DFT results

Within HSE06, CuRb5P2 (space group P6_3/mmc) is found to have a computed smallest valence-to-conduction band separation at the same k-point of 1.03 eV and a computed band-gap energy (incl. SOC) of 0.81 eV.
Zr2Te3 (space group R-3c) was studied in r2SCAN+rVV10, where its computed band-gap energy (incl. SOC) equals 0.00 eV.
SnAu3Ca2 (space group Fmmm) was studied in r2SCAN, where its light transmittance τ_v of a 10 nm layer equals 47 %, its width of the hyperbolic region equals 0.00 eV and its mean imaginary dielectric constant ε₂ due to interband transitions at wavelengths of 800 to 2500 nm equals 34.
WP4O12 (space group C2/m) was studied in r2SCAN+U, where its E_above_hull equals 46 meV per atom and its theoretical density equals 2.91 g/cm3.
TaHf3N (space group Pmn2_1) was studied in r2SCAN, where its ε_2 at 0.5 eV excluding the intraband (Drude) term equals 50, its ε_2 at 0.75 eV excluding the intraband (Drude) term equals 33, its ε_2 at 1 eV excluding the intraband (Drude) term equals 26, its ε_2 at 1.25 eV excluding the intraband (Drude) term equals 27, its ε_2 at 1.5 eV excluding the intraband (Drude) term equals 25 and its ε_2 at 2 eV excluding the intraband (Drude) term equals 20.
Sn4AgNi2 (space group R-3m) was studied in r2SCAN, where its elastic stiffness C11 equals 147 GPa, its elastic stiffness C12 equals 62.5 GPa, its elastic stiffness C13 equals 62.6 GPa, its elastic stiffness C33 equals 146 GPa, its elastic stiffness C44 equals 44.9 GPa and its elastic stiffness C14 equals -9.9 GPa.
GeSb (space group C2/m) was studied in r2SCAN+rVV10, where its compression modulus equals 32 GPa.
Within r2SCAN, Al2Mn (space group Cmcm) is found to have a formation energy of -0.27 eV/atom.
Zn12Cu5Y2 (space group R-3m) was studied in r2SCAN, where its R at λ = 450 nm equals 45 %, its R at λ = 550 nm equals 57 %, its R at λ = 633 nm equals 71 % and its R at λ = 650 nm equals 73 %.
PdFeTeO6 (space group C2) was studied in r2SCAN+U, where its Fe-projected spin moment magnitude from a calculation with spin-orbit coupling equals 3.55 Bohr magnetons.
Sc2Ba2O5 (space group P4/mmm) was studied in HSE06, where its computed smallest valence-to-conduction band separation at the same k-point equals 2.95 eV and its computed band-gap energy (incl. SOC) equals 2.95 eV.
RuFrCl6 (space group R-3m) was studied in r2SCAN+rVV10, where its valence-band separation E_v1 − E_v2 within the VBM spin channel equals 0.01 eV.